At the r2SCAN level, a Si vacancy near the interface of SiO2 on 4H-SiC(11-20) (0.7 Å into the 4H-SiC from interface 2, at a site bonded to 3 C + 1 O) (remark: one site in one model; shallow levels aren't counted; the defect moves or rebonds away from this site; includes a wider rearrangement of the stack; probably a metastable form) shows a thermodynamically stable charge state with EF at the 4H-SiC valence band maximum of 2 e and a stable charge state for EF at the 4H-SiC conduction band minimum of -2 e.